When zinc tin diarsenide (ZnSnAs2) (P-4m2) is calculated with MS2 (remark: doubtful: it includes the strain energy of another functional's geometry), the relative total energy (P3m1 phase taken as zero) is -47.82 meV atom⁻¹.
When Pb3HfTi2O9 (lead hafnium titanium oxide) (Cmmm) is calculated with DFT-PBE (remark: doubtful: it includes the strain energy of another functional's geometry), the formation energy is -2.3 eV/atom.
When Ba2LaNbO6 (barium lanthanum niobium oxide) (C2/m) (biaxial ε∥ = -1%, (100) plane) is calculated with DFT-PBE, the strain energy per atom is 2.794 meV atom⁻¹ and the mean in-plane stress σ∥ (positive = tensile) is -2.564 GPa.
When delafossite LuAgO2 (R-3m) (+0.5% uniaxial strain along [11-20]) is calculated with DFT-PBEsol, the volume is 15 Å³/atom.
We ran vdW-DF-C09 on MnCoAlSi (F-43m) (-0.75% uniaxial strain along [111]) and found that its average electron speed at the Fermi level is 3.087 10⁵ m/s, its strain energy per atom is 0.631 meV atom⁻¹ and its axial stress under uniaxial loading (tensile positive) is -2.590 GPa.
We ran MACE-MPA-0 (machine-learned potential) on YGaN2 (P3m1) and found that its Voigt–Reuss–Hill shear modulus is 35.28 GPa, its VRH Young's modulus is 94.30 GPa, its C11 is 136.8 GPa, its C12 is 70.27 GPa, its C13 is 78.00 GPa and its C33 is 139.6 GPa.
When MgCdZnO3 (magnesium cadmium zinc oxide) (P3m1) (+4.5% axial strain in the [0001] direction) is calculated with revPBE+D3, the strain energy per atom is 13.60 meV atom⁻¹ and the axial stress under uniaxial loading (tensile positive) is 7.409 GPa.
We ran DFT-r2SCAN on LiVSi2O6 (C2/c) and found that its magnetic moment per atom is 0.0 μB per atom.